Calculated properties

crystal; space group; system; functional; remark; result; expt.
Co3Ga2; P4/mmm; -; r2SCAN meta-GGA; -; "rms electron velocity at the Fermi level 4.14 10⁵ m/s; ωp,a 4.92 eV; ωp,b 4.92 eV; plasma frequency for light polarized along c 2.62 eV"; -
Heusler ScPt2Al; -; -; r2SCAN meta-GGA; -; "volumetric mass density 11.98 g/cm3; energy above the lowest-energy combination of other phases 80 meV/atom; cohesive energy per atom 5.93 eV atom⁻¹; total DOS at the Fermi energy 0.42 per eV per atom"; -
NaGe2N3; Cmc21, #36; -; evGW0; -; calculated VBM–CBM gap 4.68 eV; -
rock salt PbSe; Fm-3m, #225; -; r2SCAN+rVV10; -; "volumetric mass density 8.22 g/cm3; cohesive energy per atom 3.57 eV atom⁻¹"; density = 8.15 g/cm³ (300 K), cohesive energy = 523 kJ/mol (heats of formation)
BiScS2; C2/c; neutral S vacancy, S-rich; r2SCAN+rVV10; -; E_f 2.65 eV; -
Cu3Sn; Cmcm, #63; -; r2SCAN meta-GGA; -; mean formation energy of a set of vacancies 0.44 eV; -
Ti4N5; I4/m, #87; -; r2SCAN meta-GGA; −0.74 eV on another face; r2SCAN Ead(OH) -0.52 eV; -
Ti3FeAs2; P-4m2, #115; -; r2SCAN meta-GGA; -; atomic volume 15.2 Å³/atom; -
Sc4TeS2; Cmcm; -; r2SCAN+rVV10; -; atomic volume 20.2 Å³/atom; -
BaRh5P2; Immm; -; r2SCAN meta-GGA; -; "shear modulus 63 GPa; E-modulus 164 GPa"; -
Mn5Fe5Si6; Amm2; -; r2SCAN meta-GGA; -; "specific surface energy of the easiest face in its most favourable termination 1.55 J/m^2; Φ (lowest-energy face, lowest-energy termination) 4.42 eV"; -
Li2SiF6; P321; -; GW (G0W0 from r2SCAN); -; calculated VBM–CBM gap 14.45 eV; -
LuWO4; P-1, #2; -; HSE06 hybrid DFT; -; atomic volume 12.4 Å³/atom; -
Mg4AuTi5O16(01-2) surface; P1, #1; -; r2SCAN meta-GGA; may be polar; E_surf 0.98 J/m^2; -
Sb2Se2S(100) surface; Pnma, #62; slab: large; the study of adsorption in HSE06+D4 (starting from r2SCAN+rVV10's structures); -; ΔE_ads(CO) at the HSE06-D4 level -0.20 eV; -
Ag2PbTeS2(121) surface; Imm2, #44; -; r2SCAN+rVV10; -; E_surf 0.36 J/m^2; -